Q: What does PBE give for 4H-Ge (space group P63/mmc) (remark: doubtful)?
A: The ΔE relative to P43212 is -128.8 meV per atom.

Q: What does RPBE give for stishovite (SiO2) (space group P42/mnm) (remark: doubtful: it includes the strain energy of another functional's geometry)?
A: The ΔE relative to P43212 is 291.0 meV per atom.